orthorhombic Ti3Mo (space group Immm)
functional: AM05
N(E) within ~0.2 eV of E_F: 1.367 states/eV per atom
mean magnitude of the group velocity on the Fermi surface: 2.738 10⁵ m/s

HfReS2Te2 (space group P3m1)
functional: LDA (VWN)
N(E) within ~0.2 eV of E_F: 0.626 states/eV per atom

trigonal ordered Si0.5Ge0.25Sn0.25 (space group P3m1), -2% biaxial strain in the (10-10) plane
functional: DFT-HSE06
N(E) within ~0.2 eV of E_F: 0.049 states/eV per atom

tetragonal Ti2Pt2NiCuZn2 (space group P-4m2)
functional: DFT (LDA)
N(E) within ~0.2 eV of E_F: 0.764 states/eV per atom

monoclinic Ta4CN (space group C2/m)
functional: DFT-HSE06
N(E) within ~0.2 eV of E_F: 0.343 states/eV per atom

TiAl (space group P21/m)
functional: DFT-r2SCAN
N(E) within ~0.2 eV of E_F: 0.915 states/eV per atom
directionally averaged bare plasma frequency: 3.668 eV
⟨ρλ⟩ (orientational average): 12.65 10⁻¹⁶ Ω m²

orthorhombic TiNbGe4 (space group F222)
functional: DFT-r2SCAN
N(E) within ~0.2 eV of E_F: 0.333 states/eV per atom
directionally averaged bare plasma frequency: 4.383 eV
⟨ρλ⟩ (orientational average): 17.23 10⁻¹⁶ Ω m²

tetragonal Hf3FeRh2 (space group P4/mmm)
functional: r2SCAN+SOC
N(E) within ~0.2 eV of E_F: 0.669 states/eV per atom
max. atomic spin moment m_s: 1.664 μB
maximum absolute local orbital moment: 0.037 μB